DFT results

β-Si3N4 in P63/m, Ti on Si's site, net spin 1 μB at charge -1 and 2 μB at charge -2 by HISS (remark: such values missed their lab check) → E_opt (vertical), electron photoionization to the conduction band from charge -2 1.58 eV, classical (Franck-Condon) emission energy for radiative hole capture at charge -2 5.04 eV
monoclinic hafnium(IV) oxide in P21/c, #14, Zr_Hf–V_O center, on the O site with 4 Hf neighbours at a mean 2.20 Å, net spin 0 μB at charge 0 and 1 μB at charge -1 by hybrid DFT (HSE06) (remark: such energies were too low in their lab check) → E_opt (vertical), electron photoionization to the conduction band from charge -1 1.36 eV
beta-Ga2O3 in C2/m, Mn on Ga's site, on the Ga site with 6 O neighbours at a mean 2.00 Å, net spin 4 μB at charge 0 and 5 μB at charge -1 by hybrid DFT (HSE06) (remark: such energies were too low in their lab check) → E_opt (vertical), electron photoionization to the conduction band from charge -1 2.22 eV